- Nb3Ir (Pm-3n, cubic), Ge at the Ir position, substitution level 1/8: PBEsol+DMFT largest screened d-shell local moment in the paramagnetic phase 0.081 μ_B, maximum instantaneous local moment of a d shell 1.729 μ_B
- Co2Ni2Cu3 (R-3m, rhombohedral), (0001) facet, 14.3 Å thick film: PBEsol+DMFT largest screened d-shell local moment in the paramagnetic phase 1.056 μ_B, maximum instantaneous local moment of a d shell 1.667 μ_B, quasiparticle mass enhancement 2.847
- LaNi4Cu (P-6m2, hexagonal): PBEsol+DMFT largest screened d-shell local moment in the paramagnetic phase 0.171 μ_B, maximum instantaneous local moment of a d shell 1.019 μ_B
- FeCoMn4 (P2_1/m, monoclinic): PBEsol+DMFT largest screened d-shell local moment in the paramagnetic phase 0.930 μ_B, maximum instantaneous local moment of a d shell 2.241 μ_B, quasiparticle mass enhancement 1.965
- TiCo2P2 (P-3m1, trigonal), (11-20) facet, 3.6 Å thick film: PBEsol+DMFT (remark: doubtful: the result may owe much to the strain of another method's geometry) largest screened d-shell local moment in the paramagnetic phase 1.029 μ_B, quasiparticle mass enhancement 3.420
- dicobalt boride (I4/mcm, tetragonal), Re at the Co position, substitution level 1/16: PBEsol+DMFT largest screened d-shell local moment in the paramagnetic phase 0.594 μ_B, maximum instantaneous local moment of a d shell 1.532 μ_B
- BaMnIrAs2 (I-4m2), (100) surface, 3.9 Å film: PBEsol+DMFT (remark: not the ground state) largest screened d-shell local moment in the paramagnetic phase 3.854 μ_B, maximum instantaneous local moment of a d shell 3.950 μ_B
- MnNi2Al3 (P4/mmm), (110) surface, 5.9 Å film: PBEsol+DMFT largest screened d-shell local moment in the paramagnetic phase 2.989 μ_B, maximum instantaneous local moment of a d shell 3.249 μ_B
- wolframite-type nickel molybdate, Ca at the Mo position, substitution level 1/4: PBEsol+DMFT (remark: not the ground state) largest screened d-shell local moment in the paramagnetic phase 1.029 μ_B, maximum instantaneous local moment of a d shell 1.532 μ_B
- picotpaulite (Fe2TlS3): PBEsol+DMFT largest screened d-shell local moment in the paramagnetic phase 0.469 μ_B, maximum instantaneous local moment of a d shell 1.887 μ_B
- ScCoFeGe2 (I-4m2, tetragonal), (1 0 0) facet, 3.9 Å thick film: PBEsol+DMFT largest screened d-shell local moment in the paramagnetic phase 1.450 μ_B, maximum instantaneous local moment of a d shell 2.144 μ_B, quasiparticle mass enhancement 2.558
- NbPt2 (Immm, orthorhombic), (1 0 0) facet, 4.2 Å thick film: PBEsol+DMFT largest screened d-shell local moment in the paramagnetic phase 0.159 μ_B, maximum instantaneous local moment of a d shell 1.708 μ_B, quasiparticle mass enhancement 1.058